DFT results

Calculations on ZrTiTe6 in P-1, triclinic with LDA (remark: doubtful: it includes the strain energy of another functional's geometry) yield a mixing enthalpy with respect to P21/m ZrTe3 and P21/m TiTe3 of 8.979 meV/atom.